DFT results

B4 Ta3 V3 (P2/m, #10), neutral v_V center (6-fold site), 30-atom cell, from the pure elements by DFT-PBEsol -> defect formation energy 5.2 eV
Ge1 Mo1 Si1 (Pnma, #62), neutral V_Si center, 24-atom cell, from the pure elements by SevenNet-0 (machine-learned potential) (remark: doubtful: it relaxed to a cell whose proportions differ from the given one's by over 8%) -> defect formation energy 1.6 eV